crystal	space group	theory	result
ordered Ga0.5Al0.5Bi	I-42d	PET-OMat-S (machine-learned potential)	G_H 20.86 GPa; Hill Young's modulus E_H 52.29 GPa; elastic constant C11 54.22 GPa; elastic constant C12 25.84 GPa; elastic constant C13 25.86 GPa; elastic constant C33 54.44 GPa
ordered Sc0.5Ga0.5N	P4/nmm	PBEsol	G_H 138.9 GPa; Hill Young's modulus E_H 341.8 GPa; elastic constant C11 392.8 GPa; elastic constant C12 59.16 GPa; elastic constant C13 158.1 GPa